Computed values

When an O atom (bonded to 2 In and 1 Zn; 3.02 Å from the defect) at an O vacancy holding one H (charge -1; as H on metal; the missing O was bonded to 2 In and 2 Zn; nearest metals In at 2.0 Å, Zn at 2.0 Å, In at 2.5 Å, Zn at 2.8 Å and Ga at 3.6 Å) in am-InGaZnO<sub>4</sub> is calculated with LAK on r²SCAN geometries (remark: such values missed their lab check; a learned potential made the glass; it may ionize in a larger cell; metals trap two of the electrons, and in HSE06 such forms are almost never as stable as charge +1), the NQCC C_Q for ¹⁷O is 3.63 MHz.

We ran PBE0-D3(BJ) on the gas-phase reaction Ti(OMe)4 + H2O → Ti(OH)(OMe)3 + MeOH and found that its magnitude of the imaginary vibrational frequency at the first-order saddle point is 811 cm⁻¹, its O-H distance of the breaking bond at the TS is 1.231 Å, its Ti-O distance of the breaking bond at the TS is 2.065 Å, its TS O-H bond distance (bond being made) is 1.165 Å and its TS Ti-O bond distance (bond being made) is 2.075 Å.

When the band of the antisymmetric N-C stretch of CH3 bonded to N (mixed with the rock of CH3 bonded to N; one mode per cell) at the reacting site before the step O-H* + O-Hf(C5H5)(NMe2)2* → (O)2Hf(C5H5)(NMe2)* + HNMe2 (earlier: HfCp(NMe2)3 binds at O-H and loses NMe2 as HNMe2) on amorphous SiO<sub>2</sub> surface with 4.1 OH groups per nm² (1.5 nm² cell) is calculated with r²SCAN+rVV10 (remark: one small patch, and a learned potential made the glass), the mean internuclear distance r of the bonds taking part in the stretch is 1.455 Å, the longitudinal interatomic force constant (Cartesian IFC) of the bond is 19.6 eV/Å² and the relative contribution of the named vibration to the band is 47 %.

When the removal of one surface atom as AlF3(g) on hydroxylated α-phase Al<sub>2</sub>O<sub>3</sub>(0001) with 15.3 bridging OH per nm², after adsorbing 5.8 HF per nm² (1.37 nm² cell) is calculated with rev-vdW-DF2//r²SCAN+rVV10 (remark: not checked against measurements; a rebuilt layer, which a real surface needn't reach; an upper bound), the ΔE<sub>removal</sub> at the most favorable site found, with any ligands drawn from the surface is 4.13 eV.